We ran r2SCAN+rVV10 on Cu5Se3 [I4/mmm] and found that its net magnetic moment μ is 0.00 μB/atom.
We ran r2SCAN+U on NiHf2O6 [P21/c, #14] and found that its ΔEf is -2.73 eV per atom.
When ordered Sn0.875Ge0.125O2 [Immm, #71] is calculated with r²SCAN, the density is 6.84 g/cm³, the energy relative to competing phases is 20 meV per atom and the cohesive energy per atom is 4.85 eV per atom.
We ran r²SCAN on PdNbO4 [P21/c, #14] and found that its density is 6.19 g/cm³, its energy relative to competing phases is 91 meV per atom and its cohesive energy per atom is 5.46 eV per atom.
We ran r²SCAN on Cr6Ga3CN2 [Cmcm] and found that its net magnetic moment μ is 0.00 μB/atom.
We ran r²SCAN on BaW2O7 [P-1, #2] (ISPIN = 1) and found that its volume per atom is 15.0 A^3/atom.
We ran r²SCAN on Sc2SnS4 [Pnma, #62] and found that its net magnetic moment μ is 0.00 μB/atom.
We ran r²SCAN on Cu2InGaS4 [I-4] and found that its B0 is 79 GPa.
When U2Ir3Zn [P63/mmc, #194] is calculated with r²SCAN, the net magnetic moment μ is 0.69 μB/atom.
We ran r²SCAN on NbMoSn2 [Cmmm] and found that its volume per atom is 25.6 A^3/atom.
We ran GGA-PBEsol on Nb3Fe2Pd [Fd-3m, #227] and found that its volume per atom is 14.9 A^3/atom.
When a (11-3) slab of CuCoSe2 [Cm, #8] is calculated with r²SCAN, the specific surface energy is 0.42 J m-2.